Calculated properties

At the r2SCAN-D4/SMD//B3LYP-D4 level, the aqueous cleavage of the Si-Ge bond of SiH(GeH3)(OH)-GeH3 (a cluster model of SiGe) by HF2⁻ with NH4⁺ (3 further explicit waters, etchant at 1 mol/L, its parts already together, associative path) (remark: this method missed its lab check) shows a G(reactant complex) − G(separated reactants) at 25 °C of 18.0 kJ/mol, a Gibbs free energy of the first transition state (Si-F bond formation) relative to the separated reactants at 25 °C of 52.5 kJ/mol, a Gibbs energy change from the separated reactants to the first intermediate (adduct) at 25 °C of 30.3 kJ/mol, a Gibbs free energy of TS2 (Si–Ge bond cleavage) relative to the separated reactants at 25 °C of 52.0 kJ/mol, a ΔG(IM2) relative to isolated reactants (bond cleaved, new group on central atom, T = 25 °C) of 36.9 kJ/mol and a Gibbs energy ΔG of transition state 3 (involving 3 hydrogen transfers) at 25 °C referenced to the reactants at infinite separation of 31.9 kJ/mol.

At the LC-ωPBE-D3(BJ)/SMD//B3LYP-D4 level, the cleavage of the Zr–O bond by H2O2 (O–O bond retained) in water for the Zr(OH)F2-OZr(OH)3 cluster model of ZrO2 (extra explicit waters: 3, etchant: 1 M, path: new group binds to the metal first) (remark: this method missed its lab check; includes the metal's uptake of water; the metal may hold too few waters; forms with a further bridge, which can be much lower, were left out) shows a G(reactant complex) − G(separated reactants) at 25 °C of -76.6 kJ/mol, a Gibbs free energy of the first transition state (Zr-O bond formation) relative to the separated reactants at 25 °C of -55.9 kJ/mol, a Gibbs free energy of the first intermediate (bond intact, new non-water ligand on the metal) relative to the separated reactants at 25 °C of -84.0 kJ/mol, a second-intermediate free energy referenced to the free reactants (bond not yet broken, entering group other than water bonded to the metal, 25 °C) of -101.2 kJ/mol, a Gibbs energy ΔG of transition state 3 (involving 2 hydrogen transfers) at 25 °C referenced to the reactants at infinite separation of -52.4 kJ/mol and a Gibbs free energy at 25 °C of the 3rd intermediate (bond uncleaved, newly coordinated non-aqua ligand on the metal) minus that of the isolated reactants of -118.9 kJ/mol.

According to r2SCAN-D4/SMD//B3LYP-D4, the aqueous etch step in which HF and H3O⁺ together break the Si-O bond of the Ti-silicate cluster SiF3-OTi(OH)3 (associative reaction path, 1 M etchant as a preformed complex, 3 added explicit waters) (remark: this method missed its lab check; includes the metal's uptake of water; the metal may hold too few waters; forms with a further bridge, which can be much lower, were left out) has a G(reactant complex) − G(separated reactants) at 25 °C of 6.5 kJ/mol, a relative Gibbs free energy of TS1 (Si-F bond forming and 2 H transfers, 25 °C, separated reactants set to zero) of 2.8 kJ/mol, a Gibbs energy change from the separated reactants to the first intermediate (adduct) at 25 °C of -29.6 kJ/mol, a G(TS2) − ΣG(isolated reactants) for the Si–O bond-forming step at 25 °C of -8.4 kJ/mol, a relative Gibbs energy of the adduct INT2 (25 °C, separated reactants as zero) of -26.7 kJ/mol and a TS3 free energy vs. free reactants (H transfer with Si-O bond rupture, 25 °C) of 13.6 kJ/mol.

According to DLPNO-CCSD(T)/CBS//B3LYP-D4 plus ωB97M-V/SMD solvation, the attack of HF(aq) that breaks the Si–N bond of SiF3-NHSiH3 (a cluster representing silicon nitride) (etchant 1 mol dm⁻³, 1 additional explicit solvent water, associative mechanism) (remark: this method missed its lab check) has a G(reactant complex) − G(separated reactants) at 25 °C of 27.1 kJ/mol, a ΔG at 25 °C from the separated reactants to the first transition state (Si–F bond formation with hydrogen transfer) of 40.5 kJ/mol, a Gibbs energy change from the separated reactants to the first intermediate (adduct) at 25 °C of 34.1 kJ/mol, a G(TS2) − G(separated reactants) for H transfer at 25 °C of 56.3 kJ/mol, a relative Gibbs energy of the adduct INT2 (25 °C, separated reactants as zero) of -27.1 kJ/mol and a Gibbs free energy of TS3 (Si-O bond formation) relative to the separated reactants at 25 °C of -16.5 kJ/mol.

At the DLPNO-CCSD(T)/CBS//B3LYP-D4 plus ωB97M-V/SMD solvation level, the aqueous cleavage of the Si-C bond of SiF3-CH2Cl (a cluster model of a low-k film, as made or after a plasma) by acid hydrolysis with H3O⁺ (plus 3 explicit H2O, etchant conc. 1 M, proceeding associatively) (remark: this method missed its lab check; probably too high, as the hydronium must stay beside the bond) shows a G(reactant complex) − G(separated reactants) at 25 °C of 39.6 kJ/mol, a ΔG at 25 °C from the separated reactants to the first transition state (Si–O bond formation with hydrogen transfer) of 93.9 kJ/mol, a Gibbs free energy of the intermediate (adduct) relative to the separated reactants at 25 °C of 75.3 kJ/mol, a relative free energy of the second TS (reference: separated reactants), Si–O bond forming and Si–C bond breaking with transfer of H, 25 °C of 194.4 kJ/mol and a product-complex free energy at 25 °C, referenced to the free reactants of -51.0 kJ/mol.

According to ωB97M-V/C-PCM//B3LYP-D4, the aqueous PAA + HF oxidation of the Ge–Si bond of Ge(OH)3–SiH3, a SiGe cluster model (3 additional explicit water molecules, 1 M preassociated etchant, stepwise oxidation) (remark: this method missed its lab check) has a G(reactant complex) − G(separated reactants) at 25 °C of 21.4 kJ/mol, a Gibbs free energy of the first transition state (Ge-F bond formation) relative to the separated reactants at 25 °C of 56.8 kJ/mol, a Gibbs energy change from the separated reactants to the first intermediate (adduct) at 25 °C of 35.8 kJ/mol, a Gibbs energy of the second transition state relative to the separated reactants (Si-F forms and Ge-F breaks, 25 °C) of 69.0 kJ/mol, a relative Gibbs free energy of intermediate 2 vs. separated reactants, target bond still intact, at 25 °C of 55.7 kJ/mol and a Gibbs energy of the third intermediate relative to the separated reactants (with the bond whole, 25 °C) of 43.4 kJ/mol.

According to LC-ωPBE-D3(BJ)/SMD//B3LYP-D4, the aqueous cleavage of the Ge-Ge bond of GeH2(GeH3)-GeH3 (a cluster model of germanium) by OH⁻ (4 further explicit waters, etchant at 1 mol/L, direct path with no adduct) (remark: this method missed its lab check) has a G(reactant complex) − G(separated reactants) at 25 °C of 26.5 kJ/mol, a TS1 Gibbs energy minus the sum of the isolated reactant Gibbs energies (Ge-O formation, Ge-Ge scission, T = 25 °C) of 105.1 kJ/mol, a Gibbs free energy change from the separated reactants to the bond-cleaved intermediate bearing a new group on the central atom at 25 °C of 103.4 kJ/mol, a G(TS2) − G(separated reactants) for H transfer at 25 °C of 117.6 kJ/mol and a product-complex free energy at 25 °C, referenced to the free reactants of 35.2 kJ/mol.

At the ωB97M-V/SMD//B3LYP-D4 level, the aqueous cleavage of the Si-O bond of Si(OH)2-O in the ring Si(OH)2O(SiH2O)4 (a cluster model of SiO2) by two HF (associative reaction path, 1 M etchant as a preformed complex, 3 added explicit waters) (remark: this method missed its lab check) shows a G(reactant complex) − G(separated reactants) at 25 °C of 28.4 kJ/mol, a relative Gibbs free energy of TS1 (Si-F bond forming and 2 H transfers, 25 °C, separated reactants set to zero) of 50.5 kJ/mol, a Gibbs energy change from the separated reactants to the first intermediate (adduct) at 25 °C of 39.2 kJ/mol, a G(TS2) − G(separated reactants) for H transfer at 25 °C of 42.6 kJ/mol, a relative Gibbs energy of the adduct INT2 (25 °C, separated reactants as zero) of 37.8 kJ/mol and a product-complex free energy at 25 °C, referenced to the free reactants of 14.3 kJ/mol.

According to DLPNO-CCSD(T)/CBS//B3LYP-D4 plus ωB97M-V/SMD solvation, the hydrolysis of the Si–O bond of Si(CH3)F2-OSiH3 (a low-k organosilicate cluster model) in aqueous solution (associative reaction in pure water with 3 more waters included explicitly) (remark: this method missed its lab check) has a G(reactant complex) − G(separated reactants) at 25 °C of 25.6 kJ/mol, a Gibbs free energy of the first transition state (Si-O bond formation) relative to the separated reactants at 25 °C of 50.1 kJ/mol, a Gibbs free energy of the intermediate (adduct) relative to the separated reactants at 25 °C of 48.8 kJ/mol, a Gibbs free energy of TS2 (Si–O bond cleavage with 3 H transfers) relative to the separated reactants at 25 °C of 86.1 kJ/mol and a product-complex free energy at 25 °C, referenced to the free reactants of 34.1 kJ/mol.

At the PBE0-D3(BJ)/SMD//B3LYP-D4 level, the aqueous cleavage of the Si-O bond of Si(OSiH3)F2-OSiH3 (a cluster model of SiO2) by F⁻ (1 further explicit water, etchant at 1 mol/L, associative path) (remark: this method missed its lab check; with so few waters the separated reactants lie too high, so the etchant seems too reactive) shows a G(reactant complex) − G(separated reactants) at 25 °C of 32.2 kJ/mol, a Gibbs free energy of the first transition state (Si-F bond formation) relative to the separated reactants at 25 °C of 37.9 kJ/mol, a Gibbs energy change from the separated reactants to the first intermediate (adduct) at 25 °C of -44.2 kJ/mol, a relative Gibbs energy of the adduct INT2 (25 °C, separated reactants as zero) of -10.0 kJ/mol, a TS3 free energy vs. free reactants (H transfer with Si-O bond rupture, 25 °C) of 40.1 kJ/mol and a product-complex free energy at 25 °C, referenced to the free reactants of -36.1 kJ/mol.

At the r2SCAN-D4/SMD//B3LYP-D4 level, Si–Si bond scission by NH2O⁻ in water for the silicon model cluster SiH(SiH3)(OH)–SiH3 (plus 3 explicit H2O, etchant conc. 1 M, proceeding associatively) (remark: this method missed its lab check) shows a G(reactant complex) − G(separated reactants) at 25 °C of -21.4 kJ/mol, a ΔG at 25 °C from the separated reactants to the first transition state (Si–O bond formation with hydrogen transfer) of 9.2 kJ/mol, a Gibbs energy change from the separated reactants to the first intermediate (adduct) at 25 °C of -8.2 kJ/mol, a G(TS2) − G(separated reactants) for the Si–Si bond-breaking step at 25 °C of 23.4 kJ/mol, a ΔG(IM2) relative to isolated reactants (bond cleaved, new group on central atom, T = 25 °C) of 0.8 kJ/mol and a free energy of the third activated complex (H transfer) relative to the sum of the individual reactant free energies at 25 °C of -6.1 kJ/mol.

According to LC-ωPBE-D3(BJ)/SMD//B3LYP-D4, the aqueous cleavage of the Si-Si bond of SiH2(OH)-SiH3 (a cluster model of silicon) by HF with H3O⁺ (3 further explicit waters, etchant at 1 mol/L, its parts already together, associative path) (remark: this method missed its lab check) has a G(reactant complex) − G(separated reactants) at 25 °C of 28.3 kJ/mol, a relative Gibbs free energy of TS1 (Si-F bond forming and 3 H transfers, 25 °C, separated reactants set to zero) of 46.2 kJ/mol, a Gibbs free energy of the intermediate (adduct) relative to the separated reactants at 25 °C of 14.4 kJ/mol, a G(TS2) − G(separated reactants) for Si–Si breaking with 3 H transfers at 25 °C of 119.7 kJ/mol and a product-complex free energy at 25 °C, referenced to the free reactants of -91.2 kJ/mol.